compound	method	remark	result
the gas-phase reaction Y(NEtMe)3 → YH(NEtMe)2 + MeN=CHMe	ωB97M-V//PBE0-D3(BJ)	not checked against measurements; the saddle lies below the separated products	activation enthalpy at 298 K (one step) 83.0 kJ/mol; Gibbs energy of activation at 298 K and 1 bar (one step) 82 kJ/mol; Gibbs energy of activation at 500 K and 1 bar (one step) 81 kJ/mol; Gibbs energy of activation at 700 K and 1 bar (one step) 79 kJ/mol
gas-phase reaction SiMe2(NMe2)2 + HF → SiMeF(NMe2)2 + CH4	r2SCAN-D4//PBE0-D3(BJ)	not checked against measurements; the barrier from the reactants' complex may be much higher	activation enthalpy at 298 K (one step, from separated reactants) 114.6 kJ/mol
gas-phase reaction BCl2(OEt) → BHCl2 + MeCHO	CCSD(T)//PBE0-D3(BJ)	not checked against measurements	activation enthalpy at 298 K (one step) 243.6 kJ/mol
the gas-phase reaction AlH2(MeCp) → AlH + cyclo[C(CH3)CHCH2CHCH]	r2SCAN-D4//PBE0-D3(BJ)	the same calculation in ωB97M-V missed its lab check on main-group barriers; the saddle lies below the separated products; a bond opens before this saddle, over an unknown barrier	activation enthalpy at 298 K (one step) 195.5 kJ/mol
the gas-phase reaction InMe2(NEtMe) → InHMe2 + MeN=CHMe	r2SCAN-D4//PBE0-D3(BJ)	not checked against measurements	activation enthalpy at 298 K (one step) 113.6 kJ/mol
the gas-phase protolysis Ga(CH3)3 + CH3OH → Ga(CH3O)(CH3)2 + CH4	PBE0-D3(BJ)//ωB97X-D3(BJ)	the same calculation in ωB97M-V missed its lab check on activation energies	activation enthalpy at 298 K (from separated reactants, singlet path) 24.4 kJ/mol
gas-phase protolytic ligand exchange between MoCl5 and CH3CH(CH3)OH forming Mo(CH3CH(CH3)O)Cl4 and HCl	PW6B95-D3(BJ)//ωB97X-D3(BJ)	the same calculation in ωB97M-V missed its lab check on activation energies	activation enthalpy at 298 K (from separated reactants, doublet path) -6.3 kJ/mol
gas-phase reaction AsH2(NHMe) → AsH + MeNH2	PBE0-D3(BJ)	not checked against measurements; the products need a change of spin	activation enthalpy at 298 K (one step) 181.0 kJ/mol; activation entropy at 298 K and 1 bar (one step) 1 J/(mol K)